DD-PBE0 on HSE06 geometries gives a defect pair of a N-for-O substitution and a N-for-O substitution ($\mathrm{N_{O}}$–$\mathrm{N_{O}}$) in β-gallium(III) oxide (charge +1, spin 1/2, on the O site with 3 Ga at a mean 1.87 Å and the O site with 3 Ga at a mean 1.87 Å, about C2h symmetry, nucleus: O with 3 Ga at 1.84 to 1.95 Å, 3.18 Å from the atom with the most spin, mean of 4 alike) (remark: this charge is never the stable one) a ¹⁷O A$_{iso}$ of -1.58 MHz, a ¹⁷O anisotropic hfi parameter (A∥ − a)/2 of -2.63 MHz, a ¹⁷O C$_Q$ of 5.33 MHz and a ∫(ρ↑ − ρ↓) dV over the atom's Voronoi cell of 0.014 electrons. DD-PBE0 on HSE06 geometries predicts that a defect pair of a H interstitial defect and a B-for-Si substitution ($\mathrm{H_{i}}$–$\mathrm{B_{Si}}$) in quartz (silica) (P3$_2$21, no. 154) (charge +1, spin 1/2, about C1 symmetry, nucleus: O with 1 B at 1.37 Å and 1 Si at 1.63 Å, 2.38 Å from the atom with the most spin) (remark: HSE06, which gave the structure, may spread the hole too far) has a ¹⁷O A$_{iso}$ of -1.04 MHz, a ¹⁷O anisotropic hfi parameter (A∥ − a)/2 of -2.42 MHz, a ¹⁷O C$_Q$ of -6.76 MHz and a ∫(ρ↑ − ρ↓) dV over the atom's Voronoi cell of 0.011 electrons. r2SCAN on HSE06 geometries gives a C-for-O substitution ($\mathrm{C_{O}}$) in sapphire (aluminum oxide) (charge -1, spin 1/2, about C2 symmetry, nucleus: O with 4 Al at 1.80 to 2.09 Å, 2.64 Å from the atom with the most spin, mean of 2 alike) (remark: in a test radical the isotropic part was over 25% off the all-electron value) a ¹⁷O A$_{iso}$ of -1.35 MHz and a ¹⁷O anisotropic hfi parameter (A∥ − a)/2 of -1.33 MHz. r2SCAN on HSE06 geometries gives interstitial Fe in monoclinic HfO2 (P21/c) (charge +1, spin 3/2, about Ci symmetry, nucleus: O with 1 Fe at 2.01 Å and 3 Hf at 2.09 to 2.18 Å, 2.01 Å from the atom with the most spin, mean of 2 alike) (remark: in a test radical the isotropic part was over 25% off the all-electron value) a ¹⁷O A$_{iso}$ of -11.1 MHz and a ¹⁷O anisotropic hfi parameter (A∥ − a)/2 of -2.03 MHz. r2SCAN on HSE06 geometries predicts that an As-for-Zr substitution ($\mathrm{As_{Zr}}$) in m-zirconium dioxide (charge 0, spin 1/2, about C1 symmetry, nucleus: O with 1 As at 1.81 Å and 2 Zr at 2.16 to 2.21 Å, 1.81 Å from the atom with the most spin) (remark: this charge is never the stable one; in a test radical the isotropic part was over 25% off the all-electron value) has a ¹⁷O A$_{iso}$ of -48.9 MHz and a ¹⁷O anisotropic hfi parameter (A∥ − a)/2 of -21.7 MHz. DD-PBE0 on HSE06 geometries predicts that a defect pair of a N-for-O substitution and antisite Ga on the Zn sublattice ($\mathrm{N_{O}}$–$\mathrm{Ga_{Zn}}$) in monoclinic IGZO (InGaZnO$_4$) (P2/m, no. 10) (Ga and Zn ordered in rows, charge +1, spin 1/2, on the O site with 2 Ga and 2 Zn at a mean 2.03 Å, about Cs symmetry, nucleus: O with 2 Ga at 1.91 Å and 1 Zn at 2.02 Å, 2.88 Å from the atom with the most spin) has a ¹⁷O A$_{iso}$ of -9.93 MHz, a ¹⁷O anisotropic hfi parameter (A∥ − a)/2 of -3.70 MHz, a ¹⁷O C$_Q$ of 4.24 MHz and a ∫(ρ↑ − ρ↓) dV over the atom's Voronoi cell of 0.019 electrons. PBEsol on HSE06 geometries predicts that a Sb-for-Hf substitution ($\mathrm{Sb_{Hf}}$) in monoclinic ordered Hf$_{0.5}$Zr$_{0.5}$O$_2$ (Pc, no. 7) (polar orthorhombic phase, Hf and Zr in alternate (001) planes, charge -2, spin 1/2, about C1 symmetry, nucleus: O with 2 Zr at 2.00 to 2.23 Å and 1 Hf at 2.11 Å, 2.23 Å from the atom with the most spin) (remark: this charge is never the stable one; a lower, rearranged state exists) has a ¹⁷O A$_{iso}$ of -8.87 MHz, a ¹⁷O anisotropic hfi parameter (A∥ − a)/2 of -2.98 MHz, a ¹⁷O C$_Q$ of 1.34 MHz and a ∫(ρ↑ − ρ↓) dV over the atom's Voronoi cell of 0.052 electrons. DD-PBE0 on HSE06 geometries gives a defect pair of an O-for-C substitution and an O-for-C substitution ($\mathrm{O_{C}}$–$\mathrm{O_{C}}$) in 4H-silicon carbide (4H polytype, charge +1, spin 1/2, on the hexagonal site of C and the hexagonal site of C, about C1 symmetry, nucleus: O with 2 Si at 1.68 to 1.71 Å, part of the defect, 2.32 Å from the atom with the most spin) (remark: this charge is never the stable one) a ¹⁷O A$_{iso}$ of -74.4 MHz, a ¹⁷O anisotropic hfi parameter (A∥ − a)/2 of -9.18 MHz and a ∫(ρ↑ − ρ↓) dV over the atom's Voronoi cell of 0.078 electrons.